wurtzite Al₀.₆₇Sc₀.₃₃N with 2.08% Ca on the cation sublattice and 2.08% O on the anion sublattice, cell relaxed to zero stress, single Al₃₁Sc₁₆CaN₄₇O SQS, all units switched together via the layered hexagonal phase by DFT-PBEsol (remark: the same calculation in r2SCAN+rVV10 missed its lab check; real films switch at far lower fields) => intrinsic coercive field from the maximum slope of the switching path, forward 8.7 MV/cm, E_c (intrinsic, max. path slope, backward) 9.0 MV/cm
K atom dissolved interstitially in amorphous W₂N, starting positions at the largest voids, after relaxation, mean over sites by PBEsol on r2SCAN geometries (remark: not checked against measurements; a learned potential made the glass) => solution energy relative to bulk K 1.40 eV
clean β-Si₃N₄(0001) surface, C atom (bonded to 3 H and Al) of intact adsorbed AlMe3, surface coverage 0.67 nm⁻² by r2SCAN ΔSCF on r2SCAN+rVV10 geometries (remark: not checked against measurements; the surface is metastable, as it has a lower form; at best metastable, as a reacted form is lower) => C 1s core-level shift with respect to C bound to 3 H and Al in gaseous TMA 0.88 eV, initial-state contribution to the C 1s core-level shift relative to C bonded to 3 H and Al in gas-phase AlMe3 1.89 eV, final-state (screening) part of the C 1s shift (relative to C bonded to 3 H and Al in gaseous AlMe3) -1.01 eV
clean ruthenium (0001) surface, tricarbonyl(2,3-dimethylbutadiene)ruthenium adsorbed on a full inhibitor layer of acetic acid (bound by AcOH → C2H3O2* + ½ H2; 7.6 per nm²), less one molecule per cell,, 1.57 nm² supercell by transition-state theory on optB88-vdW//r2SCAN+rVV10 (remark: not checked against measurements; with estimated vibrations) => log10 of the molecular desorption rate constant in s⁻¹ at 150 °C 12.1